First-principles data

A Zn atom (neighbours O at 1.88, 1.94 and 2.11 Å; H at 1.67 Å; nearest metal In at 2.98 Å; 1.67 Å from the defect) at interstitial H (charge -1; as H on metal; nearest metals Zn at 1.7 Å, In at 1.8 Å, Ga at 3.0 Å, Zn at 3.0 Å and Ga at 3.5 Å) in a-InGaZnO4 (cooling rate 270 K/ps) was studied in r2SCAN ΔSCF (remark: not checked against measurements; a learned potential made the glass; usually not the lowest form at this charge; without the cell's charged background, about 0.2 eV higher per unit of positive charge), where its Zn 2p core-level binding energy shift relative to the Zn average in the defect-free film equals -0.12 eV.